When TiSnPbSrO$_{6}$ (No. 82) ((100) plane strained biaxially by -0.75%) is calculated with HSE, the calculated bandgap energy is 4.3 eV.

When TaSiCSn (No. 25) (at 10 gigapascals) is calculated with r²SCAN, the calculated bandgap energy is 0.0 eV.